Calculated properties

| compound | space group | theory | mean atomic volume [Å³/atom] |
|---|---|---|---|
| Y4Sb3Te | Pmmm | r2SCAN+rVV10 | 29.4 |